ωB97M(2)//PBE0-D3(BJ) predicts that the gas-phase reaction ZrCpMe3 → ZrCpMe2 + Me (remark: not checked against measurements) has a bond dissociation enthalpy, ΔH_298 of 304.1 kJ/mol. ωB97M(2)//PBE0-D3(BJ) predicts that the gas-phase reaction Al(NMe2)(OiPr)2 → Al(NMe2)(OiPr) + OiPr (remark: not checked against measurements) has a bond dissociation enthalpy, ΔH_298 of 484.4 kJ/mol. CCSD(T)//PBE0-D3(BJ) predicts that the gas-phase reaction HfH(OMe)3 → HfH(OMe)2 + OMe (remark: not checked against measurements) has a bond dissociation enthalpy, ΔH_298 of 531.4 kJ/mol. ωB97M-V//PBE0-D3(BJ) gives the gas-phase reaction BiH2(NCO) → BiH2 + NCO (remark: not checked against measurements) a bond dissociation enthalpy, ΔH_298 of 275.3 kJ/mol, a ΔrG (298 K, 1 bar) of 232 kJ/mol, a ΔrG (500 K, 1 bar) of 201 kJ/mol and a ΔrG (700 K, 1 bar) of 171 kJ/mol.